{"compound": "PtBa3Sb2", "space_group": "#62", "method": "r2SCAN, harmonic", "one-dimensional root-mean-square displacement of antimony at 298 K from r2SCAN [Å]": 0.1135}